Within r²SCAN-D4//PBE0-D3(BJ), the gas-phase reaction As(NCO)3 → As(NCO)2 + NCO (remark: not checked against measurements) is found to have a BDE_298 of 306.1 kJ mol⁻¹.

Within DFT (r2SCAN), interstitial C at the asymmetric 53° grain boundary (12 -10 -2 3)/(-4 -6 10 13) in hcp Ru (site ranked 50 of 123 from the most stable by a learned potential, 0.77 solute atoms per nm²) is found to have a nearest-neighbour C–Ru spacing (minimum) of 1.98 Å, a Bader-analysis charge state of the carbon solute (negative = electrons gained) of -0.79 e and a Voronoi cell volume of the C solute of 9.5 Å3.

Within r²SCAN on HSE06 geometries, Sb on Hf's site in HfZrO4 [Pc] (polar orthorhombic phase, Hf and Zr in alternate (001) planes, charge -2, spin 1/2, about C1 symmetry, nucleus: O with 1 Hf at 2.01 Å and 2 Zr at 2.08 to 2.17 Å, 2.17 Å from the atom with the most spin) (remark: this charge is never the stable one; a lower, rearranged state exists; in a test radical the isotropic part was over 25% off the all-electron value) is found to have a ¹⁷O hyperfine coupling (Axx + Ayy + Azz)/3 of -5.81 MHz and a ¹⁷O anisotropic HFCC A_aniso (A∥ = A_iso + 2A_aniso) of -4.99 MHz.

Within rev-vdW-DF2, the reaction SiF3I* → SiF2I* + F* on Si-terminated C54-TiSi2(111) (remark: this method missed its lab check; a lower path, on which other bonds change too, may exist; only an estimate, as no saddle converged) is found to have a transition-state energy relative to the adsorbed reactant of 0.78 eV and a saddle-point energy with respect to the gaseous reactant of 0.46 eV.

ZrO2 with the monoclinic P21/c structure and 6.25% cationic substitution by Ti (epitaxially strained to the (111) plane of the polar phase at +3% biaxial strain, in its own lowest-energy orientation, single Zr30Ti2O64 SQS) was studied in DFT (r2SCAN) (remark: not checked against measurements), where its one third of the trace of the static dielectric tensor at fixed strain equals 23.6, its strain-clamped static relative permittivity normal to the film, long axis at about 55° and twofold axis at about 55° to the normal, which lies in the obtuse angle equals 23.8, its average ion-clamped dielectric constant ε∞ equals 5.09, its lowest eigenvalue of the clamped static dielectric tensor equals 18.3, its intermediate principal static κ at fixed strain equals 24.9 and its largest principal low-frequency dielectric constant, clamped (fixed strain) equals 27.8.

Within DFT (LDA), Ga-doped wurtzite Al0.75Sc0.25N with Ga on 8.33% of cation sites ((0001) film, -3% epitaxial strain, one Al32Sc12Ga4N48 SQS supercell) (remark: not checked against measurements) is found to have a longitudinal bulk acoustic wave velocity along the c axis, open circuit of 9.53 km s⁻¹.

An O atom (bonded to 1 Ga and 2 Zn at 1.86 to 1.90 Å) in amorphous InGaZnO4 (cooled at 3 K/ps) (defect-free, quenched sample 4) was studied in r²SCAN with semicore states (remark: such values missed their lab check; a learned potential made the glass), where its ¹⁷O quadrupolar coupling constant C_Q equals 4.04 MHz.

Within PBEsol + Kubo-Greenwood, C atoms dispersed at random in the lattice interstices of RhAl (rhodium aluminide) [Pm-3m, #221] (defect-to-lattice-site ratio 6.1:100, frozen ions, orientationally averaged) (remark: not checked against measurements; a cell changed shape, which a film might not allow) is found to have a residual (zero-temperature) resistivity of 85.3 μΩ cm and a residual resistivity per unit defect concentration of 14 μΩ cm per % of sites.

Within r²SCAN+rVV10, charge-compensated Al-doped tetragonal Hf0.5Zr0.5O2 (P42/nmc) with Al on 12.5% of cation sites and vacancies on 3.12% of O sites (epitaxially strained to the (111) plane of the polar phase at -2% biaxial strain, in its own lowest-energy orientation, single Hf14Zr14Al4O62 SQS) (remark: the tetragonal cell is distorted, and is tetragonal only on average) is found to have a density of 7.791 g/cm3 and an effective infrared-active mode frequency of 290 cm-1.

ZnO [P63mc] (wurtzite structure, in tension along [0001], other stresses relaxed) was studied in DFT (r2SCAN), where its min. Zn-O distance at max. stress (neighbors defined at zero strain) equals 2 Å and its length of the longest original Zn–O bond at the stress maximum equals 2.18 Å.

interstitial C at the coincidence interface of Al3Sc(111) with Ta-terminated WC-type TaN(0001) (one solute atom per 0.87 nm², matched at 1:4 surface cells, rotated by 0°, TaN strained by -1.6% and -1.6%) was studied in RPBE (remark: the same calculation in r2SCAN missed its lab check; an idealized interface, with no sites tried inside the TaN; a lower, rearranged form isn't counted; the conductor would break within itself first), where its Rice-Wang change in work of separation per solute atom, solute on the Al3Sc fracture surface (negative if embrittling) equals 0.05 eV.

The reaction O-H* + Ta(NtBu)(NMe2)3 → O-Ta(NHtBu)(NMe2)3* (Ta(NtBu)(NMe2)3 = (tert-butylimido)tris(dimethylamido)tantalum) on methylated amorphous SiO2 as a model for SiOCH, with 2.8 Si–CH3 nm⁻² and 1.4 OH nm⁻² (A = 1.45 nm² per cell) was studied in optB88-vdW//r²SCAN+rVV10 (remark: r2SCAN+rVV10 missed its lab check on barriers; one patch of a glass that a learned potential made; the slab may have a lower form), where its activation barrier relative to the adsorbed state equals 0.19 eV and its transition-state energy relative to the separated reactants equals -1.09 eV.